First-principles data

* Cs2Sn2Te2Se in C2/m: r2SCAN+rVV10 electron density-of-states effective mass 2.9 m₀, conduction band effective density of states N$_c$ at 300 K 1.2e+20 cm^-3, E$_{CB2}$ − E$_{CB1}$ 1.15 eV, m$_h$* 0.40 m₀, hole DOS effective mass 0.74 m₀, effective DOS N$_v$ (T = 300 K) 1.6e+19 cm^-3
* Pd2CrSe4 in P4122: HSE06 calculated VBM–CBM gap 0.00 eV
* Zn$_3$Co$_3$(AsO$_4$)$_4$ in P2$_1$/c: HSE06 largest sphere-integrated Co moment magnitude 2.61 μB
* RbK3(TeO3)2 in P321, No. 150: r2SCAN first-neighbor distance r(Te–O) 1.86 Å, first-neighbor distance r(K–O) 2.72 Å, first-neighbor distance r(Rb–O) 2.95 Å
* C$_4$H$_8$CuN$_2$O$_6$ in P2$_1$/c: r2SCAN+rVV10 in-plane m$_e$* 7.6 m₀, electron density-of-states effective mass 9.2 m₀, conduction band effective density of states N$_c$ at 300 K 7e+20 cm^-3, E(next same-spin CB) − E(lowest CB) 2.24 eV, m$_h$* 18 m₀, in-plane hole effective mass m*$_h$,∥ 16 m₀
* CsRb2CdF5 in Immm: r2SCAN first-neighbor distance r(Cd–F) 2.20 Å, first-neighbor distance r(Rb–F) 2.74 Å, first-neighbor distance r(Cs–F) 3.24 Å
* Cu$_3$SbTe$_4$ in I$\bar{4}$2m: r2SCAN+rVV10 G 21.0 GPa, elastic modulus 56.1 GPa, Poisson coefficient 0.34, mass density 6.23 g cm⁻³, bulk modulus (K) 57.1 GPa, Ranganathan–Ostoja-Starzewski anisotropy index 0.60
* MgPtTe$_2$ (magnesium platinum telluride) in Immm: r2SCAN+rVV10 mean atomic volume 26.9 Å3/atom
* La$_2$C$_2$O in C2/c: r2SCAN nearest-neighbour spacing d(C–C) 1.32 Å, first-neighbor distance r(La–O) 2.49 Å
* CuScSnS$_3$ (copper scandium tin sulfide) in Cmcm: r2SCAN electron density-of-states effective mass 2.5 m₀, conduction band effective density of states N$_c$ at 300 K 1e+20 cm^-3, E$_{CB2}$ − E$_{CB1}$ 0.32 eV, m$_h$* 0.62 m₀, hole DOS effective mass 0.64 m₀, effective DOS N$_v$ (T = 300 K) 1.3e+19 cm^-3
* Mg$_2$ScCr$_3$Se$_8$ (magnesium scandium chromium selenide) in R$\bar{3}$m: r2SCAN electron effective mass m* 1.40 m₀
* C$_7$H$_4$NO$_4$Rh in P2$_1$/c: r2SCAN+rVV10 first-neighbor distance r(H–C) 1.08 Å, first-neighbor distance r(C–O) 1.15 Å, first-neighbor distance r(N–O) 1.35 Å, first-neighbor distance r(Rh–C) 1.83 Å